According to DFT-r2SCAN, Ni_Mn in tetragonal TiMnRh2 [P4/mmm, No. 123] (1 in 8) has a unit cell dimension a of 3.092 Å, a unit cell dimension c of 6.000 Å, a mean distance between the dopant and its 14 nearest neighbours of 2.822 Å and a lattice volume change on a per-atom basis of -0.861 %. At the r²SCAN+D3(BJ)-ATM level, a neutral Na-on-Ba antisite in NaBa4B3N6 [Im-3m] (28-atom cell, from the pure elements) shows a ΔEf of 3.4 eV.